First-principles data

According to optB88-vdW on rev-vdW-DF2 geometries, an ordered monolayer of the carboxylic acid C12H25NO2 (R-COOH → RCOO* + ½ H2, R = 11-aminoundecyl) on Ir(111) (clean surface) (3.93 molecules per nm², 1 per cell) (remark: this kind of calculation missed its lab check; such changes were mostly too negative; noisy by about 0.05 eV) has a ΔΦ of -2.80 eV. At the r2SCAN+rVV10 on rev-vdW-DF2 geometries level, an ordered monolayer of the alcohol C12H26O (R-OH → RO* + ½ H2, R = dodecyl) on Ta(110) (clean surface) (4.35 molecules per nm², 1 per cell) (remark: this kind of calculation missed its lab check; such changes were mostly too negative) shows a ΔΦ of -2.46 eV. According to optB88-vdW on rev-vdW-DF2 geometries, an ordered monolayer of the carboxylic acid C13H10O2 (R-COOH → RCOO* + ½ H2, R = biphenyl-4-yl) on Au(111) (clean surface) (3.43 molecules per nm², 1 per cell) (remark: this kind of calculation missed its lab check; such changes were mostly too negative; noisy by about 0.05 eV; without the herringbone reconstruction) has a ΔΦ of -0.61 eV. According to r2SCAN+rVV10 on rev-vdW-DF2 geometries, an ordered monolayer of the alcohol C8H18O (R-OH → RO* + H*, R = octyl, H* on a surface anion) on unmodified ZrO2(-111) in the monoclinic phase (4.51 molecules per nm², 2 per cell) (remark: this kind of calculation missed its lab check; such changes were mostly too negative; protons moved, so the layer isn't quite the equation's product) has a WF shift vs. uncoated substrate (flat-band vacuum-level step) of -1.49 eV. According to r2SCAN+rVV10 on rev-vdW-DF2 geometries, an ordered monolayer of the amine C18H39N (R-NH2 → RNH2*, R = octadecyl) on bare tetragonal SrTiO3(001), TiO2-ended (4.95 molecules per nm², 3 per cell) (remark: this kind of calculation missed its lab check; such changes were mostly too negative) has a WF shift vs. uncoated substrate (flat-band vacuum-level step) of -2.67 eV. According to r2SCAN+rVV10 on rev-vdW-DF2 geometries, an ordered monolayer of the amine C8H19N (R-NH2 → RNH2*, R = octyl) on Re(0001) (clean surface) (3.81 molecules per nm², 1 per cell) (remark: this kind of calculation missed its lab check; such changes were mostly too negative) has a ΔΦ of -2.73 eV. According to rev-vdW-DF2, an ordered monolayer of the carboxylic acid C13H23F3O2 (R-COOH → RCOO* + H*, R = 12,12,12-trifluorododecyl, H* on a surface anion) on bare (10-10)-oriented GaN surface (2.43 molecules per nm², 2 per cell) (remark: this kind of calculation missed its lab check; such changes were mostly too negative) has a WF shift vs. uncoated substrate (flat-band vacuum-level step) of -0.55 eV. According to optB88-vdW on rev-vdW-DF2 geometries, an ordered monolayer of the sulfonic acid C18H38O3S (R-SO3H → RSO3* + ½ H2, R = octadecyl) on Ag(111) (clean surface) (3.97 molecules per nm², 2 per cell) (remark: this kind of calculation missed its lab check; such changes were mostly too negative; noisy by about 0.05 eV) has a ΔΦ of -1.00 eV.